Calculated properties

low-density a-InGaZnO₄ model with ρ = 5.24 g·cm⁻³, O atom (neighbours Ga at 1.83 Å (which has 4 O), Ga at 1.83 Å (4 O), In at 2.28 Å (6 O)), melt-quench model no. 7, without defects by r2SCAN (remark: not checked against measurements; a learned potential made the glass) -> initial-state oxygen 1s core-electron binding energy minus its mean value in the film without defects 0.05 eV